DFT results

Ba3Ga4Ru4 [I-43m, No. 217] by HSE06 (remark: doubtful: it includes the strain energy of another functional's geometry) => formation energy -0.3 eV/atom
O12Re3U [Im-3m, No. 229] by MACE-MPA-0 (machine-learned potential) => formation energy -2.1 eV/atom
AsCs2P3Ru4 [Amm2, No. 38] by r2SCAN => formation energy -0.7 eV/atom
AlBa2Pt2 [R-3m, No. 166] by PBEsol => formation energy -0.8 eV/atom
magnesium molybdate (MgMoO4) [C2/c, No. 15], two-dimensional crystal, number of layers: 1 by rVV10 => formation energy -2.4 eV/atom
B2C3Tb2 [Cmmm, No. 65] by PET-OMat-S (machine-learned potential) => formation energy -0.3 eV/atom
PtSe4V [C2/m, No. 12] by r2SCAN+D3(BJ) => formation energy -0.6 eV/atom
cubic CoSe2 [Pa-3] by PBEsol => formation energy -0.4 eV/atom [measured: formation enthalpy -92.5 kJ/mol, or -0.32 eV/atom (298.15 K, from cell measurements at 343 to 431 K, electrochemical cell)]